First-principles data

* Ca2CdN2 (I4/mmm): r²SCAN+rVV10 formation energy from the elements -0.7 eV atom⁻¹
* yttrium fluoride (P-3c1): r2SCAN meta-GGA formation energy from the elements -4.5 eV atom⁻¹ [lab value: YF3 (orthorhombic, Pnma): formation enthalpy -1718 kJ/mol]
* TlPb2Cl7 (C2/m): r²SCAN+rVV10 formation energy from the elements -1.2 eV atom⁻¹
* La3Si2 (P4/mbm): DFT (PBE) formation energy from the elements -0.6 eV atom⁻¹